Computed values

clean (110)-oriented RuAl surface, N atom (in N2; bonded to N, and to Ru of the surface) of reacted N2O (split into N2 (on Ru) and O (on Al and Ru)), coverage = 1.00/nm2 by r2SCAN+rVV10 (remark: other products may be lower) -> N-N bond distance 1.11 angstrom, adsorbate–surface N–Ru bond length 1.96 angstrom, vertical offset Δz from the highest non-H atom of the pre-adsorption surface 2.1 angstrom